Computed values

crystal; space group; method; remark; energy relative to the rock-salt phase [meV atom⁻¹]
γ-GeTe; Pnma; r²SCAN+rVV10; doubtful: it includes the strain energy of another functional's geometry; -2.06
lithium chloride; Pm-3m, #221; DFT-PBEsol; doubtful: it includes the strain energy of another functional's geometry; 270.3
RbBr; P63/mmc; DFT-PBEsol; -; 50.15
NiAs-type magnesium selenide; -; DFT-PBE; -; 6.45
MgO; F-43m; DFT-r2SCAN; -; 153.6
lead monotelluride; Cmcm, #63; GFN1-xTB (tight binding); -; 5.55
germanium(II) sulfide; P6₃/mmc, #194; MACE-MPA-0 (machine-learned potential); doubtful: it includes the strain energy of another functional's geometry; 53.21
PbSe; F-43m; r²SCAN+rVV10; doubtful: it includes the strain energy of another functional's geometry; 312.5